compound, symmetry, case, functional, remark, substitution energy [eV]
ordered Cd₀.₅Zn₀.₅Te, R3m, "Sb incorporated on the Te sublattice (next to 3 Cd and 1 Zn), 1 out of 14", optB88-vdW, doubtful: it includes the strain energy of another functional's geometry, 1.59
intermetallic Mg₃Pt₂Al, Fd3̄m, "Au incorporated on the Pt sublattice, 1 out of 8", PET-OMat-S (machine-learned potential), -, 0.95
zirconium tantalum niobium nitride (ZrTaNb₂N₄), P3m1, "vanadium incorporated on the Ta sublattice, 1 out of 4", r2SCAN, doubtful: it includes the strain energy of another functional's geometry, 0.39
gallium aluminum arsenide (Ga₂AlAs₃), Imm2, "Si incorporated on the Ga sublattice, 1 out of 10", SevenNet-0 (machine-learned potential), -, 0.69
iron palladium, R3̄m, "Pt incorporated on the Fe sublattice, 1 out of 16", PBE, -, -0.72
ordered Ge₁.₅Si₁.₅N₄, C2, "Ga incorporated on the Si sublattice (site 2 of 2), 1 out of 6", WC, doubtful: it includes the strain energy of another functional's geometry, 2.70
niobium tin sulfide (NbSnS₄), P3m1, "vanadium incorporated on the Nb sublattice, 1 out of 4", SevenNet-0 (machine-learned potential), doubtful: it includes the strain energy of another functional's geometry, 0.48
ordered CdS₀.₅Se₀.₅, P3m1, "Au incorporated on the Cd sublattice (next to 3 S and 1 Se), 1 out of 18", PET-OMat-S+D3(BJ) (machine-learned potential), -, 1.96
silica, R32, "Sb incorporated on the Si sublattice, 1 out of 9", PBE, doubtful, 5.91
tantalum pentoxide, Cmmm, "Nb incorporated on the Ta sublattice, 1 out of 8", PBE, doubtful: it includes the strain energy of another functional's geometry, 0.73
indium arsenide, -, "Zn incorporated on the In sublattice, 1 out of 16", PBEsol+D3(BJ), doubtful: it includes the strain energy of another functional's geometry, 0.45
Ga₄Te₂SeS, P3m1, "Ge incorporated on the Ga sublattice (site 1 of 4), 1 out of 16", PBE+D3(BJ), -, 1.09
In₂Ga₄P₃Sb₃, Pmm2, "Sn incorporated on the In sublattice, 1 out of 4", r2SCAN, -, 1.07
GeSb2Te4, R-3m, "Al substituting for Ge, 1 in 4", TPSS, doubtful: it includes the strain energy of another functional's geometry, -0.69
InGaP2, P3m1, "Mg substituting for In (site 1 of 2), 1 in 8", PBE, doubtful: it includes the strain energy of another functional's geometry, 0.08
hexagonal tungsten mononitride, P6̄m2, "Ta incorporated on the W sublattice, 1 out of 18", PET-OMat-S (machine-learned potential), -, -2.11
ordered AlP₀.₅As₀.₅, R3m, "Sn incorporated on the Al sublattice (next to 3 As and 1 P), 1 out of 14", PBE, doubtful: it includes the strain energy of another functional's geometry, 2.01
LaYO3, R32, "Ba substituting for Y, 1 in 6", PET-OMat-S (machine-learned potential), -, 4.00
ZrSnSSe₃, P3m1, "Br incorporated on the S sublattice, 1 out of 4", PET-OMAD-S+D3(BJ) (machine-learned potential), -, -0.07
GeCu₂O₄, Fddd, "Sb incorporated on the Cu sublattice, 1 out of 8", PET-OMat-S (machine-learned potential), -, -0.24
L12 TiPd₃, Pm3̄m, "Hf incorporated on the Ti sublattice, 1 out of 8", PBEsol, -, -0.86
ZrTaN2, P-6m2, "V substituting for Zr, 1 in 9", PBE, doubtful: it includes the strain energy of another functional's geometry, 1.32
indium aluminum arsenide (In₂AlAs₃), P3m1, "Si incorporated on the As sublattice (site 5 of 6), 1 out of 24", r2SCAN, -, 1.68
niobium tungsten molybdenum sulfide (NbWMo₂S₈), P1, "As incorporated on the S sublattice (site 5 of 8), 1 out of 24", PBE+D3(BJ), -, 1.92